Simulation summary

Q: What does PET-MAD-S 1.6 (machine-learned potential) give for ordered ZrGe0.5Si1.5N4 (No. 160)?
A: The atomic volume is 10.4 Å³ per atom.

Q: What does PBEsol give for ordered Si1.5Ge0.5N2O (No. 1)?
A: The mass per unit volume is 3.280 g/cm3, the average nearest-neighbor distance is 1.683 Å, the cell length a is 4.926 Å, the lattice constant b is 5.299 Å, the c-axis length is 5.311 Å and the average distance between Si and its 4 nearest neighbours is 1.707 Å.